Crystal & Space group & Method & Result \\
\hline
C7H9N3S & P21/c, #14 & r2SCAN+rVV10 & electron effective mass for density of states calculations 3.5 m_e; Nc at 300 K 1.7e+20 cm^-3; energy separation between the two lowest conduction bands 0.00 eV; mh* 7.5 m_e; density of states effective mass of holes 9.1 m_e; effective DOS Nv (T = 300 K) 6.9e+20 cm^-3 \\
KLuMo2O8 & Pbcn, #60 & r2SCAN meta-GGA & electron effective mass for density of states calculations 5.2 m_e; Nc at 300 K 3e+20 cm^-3; energy separation between the two lowest conduction bands 0.00 eV; mh* 3.3 m_e; density of states effective mass of holes 7.1 m_e; effective DOS Nv (T = 300 K) 4.7e+20 cm^-3 \\
Li2Ag2TiS4 & I-42m & r2SCAN meta-GGA & electron effective mass for density of states calculations 3.4 m_e; Nc at 300 K 1.5e+20 cm^-3; energy separation between the two lowest conduction bands 0.10 eV; mh* 0.93 m_e; density of states effective mass of holes 2.8 m_e; effective DOS Nv (T = 300 K) 1.2e+20 cm^-3 \\
K2MgMnF6 & Fm-3m, #225 & r2SCAN+U & electron effective mass for density of states calculations 0.53 m_e; Nc at 300 K 9.8e+18 cm^-3; energy offset of the next same-spin conduction band 0.91 eV; mh* 8.7 m_e; density of states effective mass of holes 9.2 m_e; effective DOS Nv (T = 300 K) 7e+20 cm^-3 \\
Cs4AuH2Cl & P2/m, #10 & r2SCAN+rVV10 & electron effective mass for density of states calculations 0.69 m_e; Nc at 300 K 1.4e+19 cm^-3; energy separation between the two lowest conduction bands 0.53 eV; mh* 0.74 m_e; density of states effective mass of holes 0.81 m_e; effective DOS Nv (T = 300 K) 1.8e+19 cm^-3 \\
SnAs4S7 & P21/m, #11 & r2SCAN+rVV10 & electron effective mass for density of states calculations 0.49 m_e; Nc at 300 K 8.5e+18 cm^-3; energy separation between the two lowest conduction bands 0.10 eV; mh* 0.33 m_e; density of states effective mass of holes 0.34 m_e; effective DOS Nv (T = 300 K) 5e+18 cm^-3 \\
V2Sb(PO4)3 & C2/c & r2SCAN+U & electron effective mass for density of states calculations 7.7 m_e; Nc at 300 K 5.3e+20 cm^-3; energy offset of the next same-spin conduction band 0.00 eV; mh* 8.6 m_e; density of states effective mass of holes 6.3 m_e; effective DOS Nv (T = 300 K) 4e+20 cm^-3 \\
Rb2AgAuBr6 & I4/mmm & r2SCAN+rVV10 & electron effective mass for density of states calculations 1.9 m_e; Nc at 300 K 6.6e+19 cm^-3; energy separation between the two lowest conduction bands 2.85 eV; mh* 0.33 m_e; density of states effective mass of holes 0.93 m_e; effective DOS Nv (T = 300 K) 2.3e+19 cm^-3 \\
GaAlTeS & P3m1, #156 & r2SCAN+rVV10 & electron effective mass for density of states calculations 2.0 m_e; Nc at 300 K 6.9e+19 cm^-3; energy separation between the two lowest conduction bands 0.54 eV; mh* 0.49 m_e; density of states effective mass of holes 2.0 m_e; effective DOS Nv (T = 300 K) 7.2e+19 cm^-3 \\
Li2BaNpF8 & C2 & r2SCAN meta-GGA & electron effective mass for density of states calculations 31 m_e; Nc at 300 K 4.3e+21 cm^-3; energy offset of the next same-spin conduction band 0.06 eV; absolute energy difference between the majority- and minority-spin conduction band edges 0.80 eV; density of states effective mass of holes 20 m_e; effective DOS Nv (T = 300 K) 2.3e+21 cm^-3 \\
PuHI2 & R3m, #160 & r2SCAN+rVV10 & electron effective mass for density of states calculations 9.1 m_e; Nc at 300 K 6.9e+20 cm^-3; energy offset of the next same-spin conduction band 0.12 eV; density of states effective mass of holes 24 m_e; effective DOS Nv (T = 300 K) 3e+21 cm^-3; energy offset ΔE to the next same-spin valence band 0.14 eV \\
RbCo2SbBr8 & R-3, #148 & r2SCAN+U+rVV10 & electron effective mass for density of states calculations 12 m_e; Nc at 300 K 1.1e+21 cm^-3; energy offset of the next same-spin conduction band 0.17 eV; mh* 6.8 m_e; density of states effective mass of holes 11 m_e; effective DOS Nv (T = 300 K) 9.6e+20 cm^-3 \\
Ba3Al2Sb4 & Pnma, #62 & r2SCAN+rVV10 & electron effective mass for density of states calculations 1.6 m_e; Nc at 300 K 5.1e+19 cm^-3; energy separation between the two lowest conduction bands 0.00 eV; mh* 0.67 m_e; density of states effective mass of holes 0.73 m_e; effective DOS Nv (T = 300 K) 1.6e+19 cm^-3 \\
LaCrUO6 & P-31c, #163 & r2SCAN+U & electron effective mass for density of states calculations 22 m_e; Nc at 300 K 2.6e+21 cm^-3; energy offset of the next same-spin conduction band 0.02 eV; mh* 5.4 m_e; density of states effective mass of holes 8.6 m_e; effective DOS Nv (T = 300 K) 6.3e+20 cm^-3 \\
γ-CaSO4 & P6422, #181 & r2SCAN meta-GGA & electron effective mass for density of states calculations 0.65 m_e; Nc at 300 K 1.3e+19 cm^-3; energy separation between the two lowest conduction bands 1.34 eV; mh* 4.7 m_e; density of states effective mass of holes 4.2 m_e; effective DOS Nv (T = 300 K) 2.1e+20 cm^-3 \\
NaCdAuTe2 & Pccm & r2SCAN+rVV10 & electron effective mass for density of states calculations 0.35 m_e; Nc at 300 K 5.2e+18 cm^-3; energy separation between the two lowest conduction bands 0.87 eV; mh* 0.92 m_e; density of states effective mass of holes 1.9 m_e; effective DOS Nv (T = 300 K) 6.8e+19 cm^-3 \\